First-principles data

At the DFT-PBEsol level, orthorhombic Mn3Zn11 (Immm, #71) (-2% biaxial strain in the (001) plane) shows a longest distance from Zn to its first shell of neighbours of 2.813 Å and a strain normal to the (001) plane of 1.192 %.